compound & space group & method & result \\
\hline
orthorhombic Y2ZnAl3 & Fmmm & r²SCAN & magnetic moment 0.00 μB per atom \\
rhombohedral Zr3N & R-3c & r²SCAN & ΔEf -1.02 eV atom⁻¹ \\